First-principles data

CCSD(T)//ωB97X-D3(BJ) predicts that the gas-phase formation of RuCl2F3 and HF from RuClF4 and HCl by protonolysis (remark: the same calculation in ωB97M-V missed its lab check on activation energies; its basis overbinds saddles with such heavy atoms, so the barrier is probably too low) has an activation enthalpy at 298 K (from separated reactants, quartet path) of -31.4 kJ/mol.

ωB97M-V//ωB97X-D3(BJ) predicts that the gas-phase oxygen transfer Ir(C2H4)(acac) + N2O → IrO(C2H4)(acac) + N2 (acac: acetylacetonate) (remark: this method missed its lab check on activation energies; strong spin-orbit coupling is left out; a far lower saddle may exist) has an activation enthalpy at 298 K (from separated reactants, triplet path) of 63.2 kJ/mol.

r²SCAN-D4//ωB97X-D3(BJ) predicts that the protonolysis channel of the gas-phase TaCl5 + CH3C(O)OH reaction leading to Ta(CH3C(O)O)Cl4 + HCl (remark: the same calculation in ωB97M-V missed its lab check on activation energies; part of the path wasn't followed, so the barrier may be higher) has an activation enthalpy at 298 K (from separated reactants, singlet path) of -6.2 kJ/mol.

PBE0-D3(BJ)//ωB97X-D3(BJ) predicts that the gas-phase ligand exchange WH2Cp2 + Al(C2H5)3 → WH(C2H5)Cp2 + AlH(C2H5)2 (remark: not checked against measurements) has an activation enthalpy at 298 K (from separated reactants, singlet path) of 141.9 kJ/mol.

r²SCAN-D4//ωB97X-D3(BJ) predicts that the gas-phase ligand exchange SiHCl3 + Ga(CH3)3 → SiHCl2CH3 + Ga(CH3)2Cl (remark: not checked against measurements) has an activation enthalpy at 298 K (from separated reactants, singlet path) of 83.5 kJ/mol.

ωB97M-V//ωB97X-D3(BJ) gives the ligand redistribution SiHCl(CH3)2(g) + AlH3(g) → SiH2ClCH3(g) + AlH2(CH3)(g) (remark: not checked against measurements) an activation enthalpy at 298 K (from separated reactants, singlet path) of 81.2 kJ/mol.

ωB97M-V//ωB97X-D3(BJ) gives the gas-phase protolysis of the aluminum complex Al(CH3CH(CH3)O)(CH3)F by HF to give Al(CH3CH(CH3)O)F2 + CH4 (remark: this method missed its lab check on activation energies) an activation enthalpy at 298 K (from separated reactants, singlet path) of -18.4 kJ/mol.

ωB97M-V//ωB97X-D3(BJ) predicts that the gas-phase formation of RuO(OH)2F2 and HF from RuO(OH)F3 and H2O by protonolysis (remark: this method missed its lab check on activation energies) has an activation enthalpy at 298 K (from separated reactants, singlet path) of 7.5 kJ/mol.

ωB97M-V//ωB97X-D3(BJ) predicts that the gas-phase protolysis ScCp2Cl + N2H4 → Sc(NH2NH)CpCl + CpH (remark: this method missed its lab check on activation energies; the saddle lies below the separated products) has an activation enthalpy at 298 K (from separated reactants, singlet path) of 49.7 kJ/mol.

PBE0-D3(BJ)//ωB97X-D3(BJ) predicts that the gas-phase addition MoO2Cl2 + H2S → MoO(OH)(SH)Cl2 (remark: not checked against measurements) has an activation enthalpy at 298 K (from separated reactants, singlet path) of 69.9 kJ/mol.

ωB97M-V//ωB97X-D3(BJ) gives the ligand redistribution NbF5(g) + SiCl(CH3)3(g) → NbClF4(g) + SiF(CH3)3(g) (remark: not checked against measurements) an activation enthalpy at 298 K (from separated reactants, singlet path) of 35.7 kJ/mol.

PBE0-D3(BJ)//ωB97X-D3(BJ) gives the gas-phase protolysis Ni(dmap)2 + N2H4 → Ni(NH2NH)(dmap) + Hdmap (Hdmap: 1-dimethylamino-2-propanol, dmap: 1-dimethylamino-2-propoxide) (remark: the same calculation in ωB97M-V missed its lab check on activation energies; the saddle lies below the separated products; spin-contaminated; part of the path wasn't followed, so the barrier may be higher) an activation enthalpy at 298 K (from separated reactants, singlet path) of 53.6 kJ/mol.

PBE0-D3(BJ)//ωB97X-D3(BJ) predicts that the ligand redistribution ReF6(g) + SiH(CH3)3(g) → ReHF5(g) + SiF(CH3)3(g) (remark: not checked against measurements; part of the path wasn't followed, so the barrier may be higher; strong spin-orbit coupling is left out) has an activation enthalpy at 298 K (from separated reactants, doublet path) of 33.1 kJ/mol.

PW6B95-D3(BJ)//ωB97X-D3(BJ) predicts that the gas-phase ligand exchange Ir(Me-amd)(CO)2 + SiH2Cl2 → IrCl(CO)2 + SiH2ClN(C(CH3)(NCH3))(CH3) (Me-amd: N,N'-dimethylacetamidinate) (remark: not checked against measurements; the saddle lies below the separated products) has an activation enthalpy at 298 K (from separated reactants, singlet path) of 41.7 kJ/mol.

PBE0-D3(BJ)//ωB97X-D3(BJ) predicts that the gas-phase formation of WOF2I2 and HF from WOF3I and HI by protonolysis (remark: the same calculation in ωB97M-V missed its lab check on activation energies) has an activation enthalpy at 298 K (from separated reactants, singlet path) of 41.4 kJ/mol.

PBE0-D3(BJ)//ωB97X-D3(BJ) gives the gas-phase formation of Ta(PH2)Br4 and HBr from TaBr5 and PH3 by protonolysis (remark: the same calculation in ωB97M-V missed its lab check on activation energies; the saddle lies below the separated products) an activation enthalpy at 298 K (from separated reactants, singlet path) of 68.1 kJ/mol.

ωB97M-V//ωB97X-D3(BJ) gives the gas-phase ligand exchange Cu(dmap)2 + Al(CH3)2Cl → Cu(dmap)Cl + Al(dmap)(CH3)2 (dmap: 1-dimethylamino-2-propoxide) (remark: not checked against measurements; the saddle lies below the separated products) an activation enthalpy at 298 K (from separated reactants, doublet path) of -98.6 kJ/mol.

PW6B95-D3(BJ)//ωB97X-D3(BJ) predicts that the gas-phase ligand exchange Ti(N(CH3)2)3Cp + Al(CH3)3 → Ti(N(CH3)2)2(CH3)Cp + Al(N(CH3)2)(CH3)2 (remark: not checked against measurements; the saddle lies below the separated products) has an activation enthalpy at 298 K (from separated reactants, singlet path) of -18.8 kJ/mol.

CCSD(T)//ωB97X-D3(BJ) gives the gas-phase reaction of Ru(CH2CHCH2)2 with H2O giving the oxidative-addition product RuH(CH2CHCH2)2(OH) (remark: the same calculation in ωB97M-V missed its lab check on activation energies; its basis overbinds saddles with such heavy atoms, so the barrier is probably too low) an activation enthalpy at 298 K (from separated reactants, singlet path) of 23.8 kJ/mol.

PBE0-D3(BJ)//ωB97X-D3(BJ) predicts that the gas-phase insertion Ti(N(CH3)2)2Cl2 + SiCl2 → Ti(N(CH3)2)2(SiCl3)Cl (remark: the same calculation in ωB97M-V missed its lab check on activation energies) has an activation enthalpy at 298 K (from separated reactants, singlet path) of -50.1 kJ/mol.

ωB97M-V//ωB97X-D3(BJ) gives the ligand redistribution TaH2(CH3)Cl2(g) + SiH4(g) → TaH3Cl2(g) + SiH3CH3(g) (remark: not checked against measurements) an activation enthalpy at 298 K (from separated reactants, singlet path) of 82.1 kJ/mol.

PW6B95-D3(BJ)//ωB97X-D3(BJ) gives the gas-phase ligand exchange Al(C2H5)3 + SiCl(CH3)3 → Al(C2H5)2Cl + Si(CH2CH3)(CH3)3 (remark: not checked against measurements) an activation enthalpy at 298 K (from separated reactants, singlet path) of 68.9 kJ/mol.

PBE0-D3(BJ)//ωB97X-D3(BJ) predicts that the gas-phase formation of SiF3CH3 and CH4 from SiF2(CH3)2 and HF by protonolysis (remark: the same calculation in ωB97M-V missed its lab check on activation energies) has an activation enthalpy at 298 K (from separated reactants, singlet path) of 125.6 kJ/mol.

CCSD(T)//PBE0-D3(BJ) gives the gas-phase reaction CH3CH2NH2 → C2H4 + NH3 (remark: the same calculation in ωB97M-V missed its lab check on main-group barriers) an activation enthalpy at 298 K (one step) of 283.6 kJ/mol.